C16H10CdN4S4 (No. 5); r2SCAN+D3(BJ) (remark: doubtful: it includes the strain energy of another functional's geometry); formation energy: -0.02 eV/atom